Computed values

DFT (r2SCAN) predicts that Ta5Si4 (Pnma, #62) (NM calculation) has a ΔEf of -0.5 eV/atom.

DFT (r2SCAN) predicts that LiZn2Al2AsS4 (C2, #5) has a ΔEf of -1.1 eV/atom.

DFT (r2SCAN) gives Ta3W2AuSb (I4/mmm) a ΔEf of -0.1 eV/atom.

DFT (r2SCAN) predicts that BaSnGe (P3m1, #156) has a ΔEf of -0.7 eV/atom.

r²SCAN+rVV10 gives Cs12Ag6BiTa5Te24 (F222, #22) a ΔEf of -0.8 eV/atom.

DFT (r2SCAN) gives pyrochlore Yb2Ge2O7 a ΔEf of -2.7 eV/atom.

DFT (r2SCAN) gives Pr2TcO5 (I4/m, #87) a ΔEf of -2.9 eV/atom.

r²SCAN+rVV10 predicts that LiPtIn2 (Fm-3m, #225) has a ΔEf of -0.6 eV/atom.

hybrid DFT (HSE06) predicts that RbKCaSnO4 (I-4) has a ΔEf of -1.9 eV/atom.

r²SCAN+rVV10 gives CsNiGe4As6Te18 (P-3m1, #164) a ΔEf of 0.0 eV/atom.

DFT (r2SCAN) predicts that FePd (P2/m, #10) has a ΔEf of -0.1 eV/atom.

r²SCAN+rVV10 gives KAg2VO4 (I-42d, #122) a ΔEf of -1.6 eV/atom.

DFT (r2SCAN) predicts that Sc5O2 (C2/c) has a ΔEf of -1.8 eV/atom.

DFT (r2SCAN) gives Ba2Sc10Mg6Zr14SiC19 (P-3m1, #164) a ΔEf of -0.7 eV/atom.

DFT (r2SCAN) gives GeSi64 (P-43m, #215) a ΔEf of 0.1 eV/atom.

DFT (r2SCAN) predicts that Ta3Nb2Te (P21/c) has a ΔEf of -0.1 eV/atom.